First-principles data

At the HSE06 on r2SCAN+rVV10 geometries level, a polar o-phase (Pca21) HfO2 (101) film with 7 layers of metal ions and vacuum on both sides (bulk polarization along c, pristine surfaces) (remark: this method missed its lab check; it may have no barrier to the lower form; only metastable; the k-mesh can miss a band edge) shows an ionisation energy (from the bulk band edge, polarization's positive face) of 6.27 eV and an ionisation energy (from the bulk band edge, polarization's negative face) of 8.70 eV.
According to one-shot HSE06 on r2SCAN+rVV10 orbitals and geometries, a vacuum-separated Hf0.5Zr0.5O2 (112) slab containing 8 cation planes and constructed from the tetragonal structure (space group P42/nmc) (indices defined for lattice constants 3.6, 3.6, 5.2 Å, hafnium and zirconium occupying alternate planes, double-sided adsorption with 3 HF per side in a 37 Å² cell) (remark: this method missed its lab check; it may have no barrier to the lower form; sensitive to the arrangement of H; only metastable; the k-mesh can miss a band edge) has an ionisation energy (from the bulk band edge, mean of both faces) of 8.57 eV.